Calculated properties

SOGGA gives Ba2Rh in P-3m1 (remark: without LO-TO splitting) a highest zone-center phonon of 108 cm⁻¹.
rVV10 predicts that Sn3VS7Te in No. 156 (remark: without LO-TO splitting) has a highest zone-center phonon of 338 cm⁻¹.
DFT-HSE06 gives NiAuIn2 in No. 164 (remark: without LO-TO splitting) a highest zone-center phonon of 219 cm⁻¹.
DFT-r2SCAN predicts that AlHf4N4 in No. 87 (remark: without LO-TO splitting) has a highest zone-center phonon of 551 cm⁻¹.